DFT results

Ca3Mg4Y2 (space group P-3m1) by DFT-r2SCAN => density of states within about 0.2 eV of the Fermi level 0.871 states/eV per atom
tetragonal Ti8Si (space group I4/mmm) by DFT-r2SCAN => density of states within about 0.2 eV of the Fermi level 1.163 states/eV per atom
tetragonal PtNi3Al4 (space group I4/mmm) by PET-OMat-S (machine-learned potential) => volume 12.8 Å³ per atom
Cs2PbSn2Te4 (space group C2/m), (010) surface, 4.4 Å film by DFT-r2SCAN => surface energy 0.22 J/m²
monoclinic Hf2RuAu6(001) surface (space group C2/m), film thickness 18.5 Å by DFT-r2SCAN => work function 4.60 eV
hexagonal YCuSi(11-20) surface (space group P6_3/mmc), film thickness 6.1 Å by DFT-HSE06 => work function 4.17 eV
orthorhombic ordered In0.25Ga0.75As (space group Amm2) by PET-OMat-S+D3(BJ) (machine-learned potential) => energy of mixing from InAs and GaAs in the P42/mnm structure 16.57 meV/atom
tetragonal Ru2PtGa3 (space group P4/mmm) by PET-OMAD-S (machine-learned potential) => volume 13.7 Å³ per atom
tetragonal LaCoAs2 (space group P4/nmm) by DFT-r2SCAN (remark: doubtful) => formation energy -0.92 eV per atom
orthorhombic Y5AgZn2 (space group Fmmm), neutral yttrium vacancy (VY) (15-fold site), vs. pure elements, 32 atoms/cell by DFT-r2SCAN => formation energy 2.26 eV
Y2AgSe (space group Cmcm), (110) surface, 11.7 Å film by optPBE-vdW => density of states within about 0.2 eV of the Fermi level 0.780 states/eV per atom
orthorhombic K4Ag2SbBi (space group Amm2) by DFT-r2SCAN => formation energy -0.46 eV per atom
rhombohedral LaRuPd2Al4 (space group R-3m), neutral interstitial nitrogen (N(i)), vs. pure elements, 32 atoms/cell by DFT-PBEsol => formation energy -1.40 eV
rhombohedral ordered Mg0.4Cd0.6S (space group R3m) by r²SCAN+D4 => calculated widest gap near the Fermi level 2.181 eV, calculated gap between filled and empty levels 2.181 eV
Si8C7Ge (space group Amm2), neutral C vacancy (site 4 of 4), 32-atom cell by DFT-HSE06 => calculated gap between filled and empty levels 0.000 eV
TiCoAgAl (space group P4mm) by PET-OMat-S (machine-learned potential) => bulk modulus 123 GPa
tetragonal ScRu4Sn3 (space group I4/mmm) by MVS (remark: doubtful) => density of states within about 0.4 eV of the Fermi level 0.277 states/eV per atom
Y4ScAs5 (space group I4/m), Hf substituting for Sc, 1 in 4 by DFT-r2SCAN => density of states within about 0.4 eV of the Fermi level 0.111 states/eV per atom
orthorhombic BaMnF4 (space group Cmc2_1) by DFT-PBEsol (remark: not the ground state) => net magnetic moment 0.83 μB per atom
monoclinic Ba2Al (space group C2/m) by DFT-r2SCAN => volume 49.5 Å³ per atom
tetragonal YTiGe(100) surface (space group I4/mmm), film thickness 4.0 Å by r²SCAN+rVV10 => density of states within about 0.2 eV of the Fermi level 0.634 states/eV per atom, spin polarisation near the Fermi level 54.35 %, largest spin moment on one atom 1.202 μB
rhombohedral WB2 (space group R-3m) by r²SCAN+SOC => density of states within about 0.2 eV of the Fermi level 0.109 states/eV per atom
tetragonal ordered LiAl0.25Ga0.75Se2 (space group I-4m2) by DFT-r2SCAN => volume 23.0 Å³ per atom
cubic NbRu2Al (space group Fm-3m), molybdenum dopant on a niobium site (MoNb), 1 of 8 replaced by DFT-r2SCAN => substitution energy 1.52 eV
SrGa2Al (space group Pnma), (110) surface, 9.1 Å film by DFT-r2SCAN => work function 3.51 eV
tetragonal W4Ag (space group I4/m), gold dopant on a silver site (AuAg), 1 of 5 replaced by HISS => density of states within about 0.4 eV of the Fermi level 0.487 states/eV per atom
monoclinic Ba2Pt2In (space group C2/c) by DFT-PBEsol => formation energy -0.73 eV per atom
rhombohedral BaRhPd2Ga4(11-20) surface (space group R-3m), film thickness 6.4 Å by DFT-HSE06 => density of states within about 0.2 eV of the Fermi level 0.423 states/eV per atom
rhombohedral Sc2AsSe (space group R-3m) by DFT-PBEsol => volume 19.8 Å³ per atom
beta-Nb2C (space group P-31m), (11-20) surface, 5.4 Å film by HISS (remark: doubtful: it includes the strain energy of another functional's geometry) => surface energy 3.61 J/m²
tetragonal Ga4NP2As (space group P-4m2), selenium dopant on an arsenic site (SeAs), 1 of 4 replaced by DFT-r2SCAN => lattice constant a 3.747 Å, lattice constant c 10.48 Å, mean distance from the doped site to its 4 nearest neighbours 2.502 Å, change in volume per atom 0.853 %
tetragonal InTe (space group I4/mcm), Lu substituting for In (10-fold site), 1 in 16 by SCAN+rVV10 (remark: doubtful: the cell's symmetry or starting geometry may have kept it from a lower structure) => substitution energy -1.11 eV